Calculated properties

DD-RSH-CAM gives the V_O defect in Y(SeO₃)F in P2₁/m, #11 (site 2e at 0.08 0.25 0.48) a (2+/+) thermodynamic transition level above the valence band edge of 2.57 eV, a (2+/+) thermodynamic transition level below the conduction band edge of 5.10 eV, a (+/0) thermodynamic transition level above the valence band edge of 3.36 eV and a (+/0) thermodynamic transition level below the conduction band edge of 4.31 eV.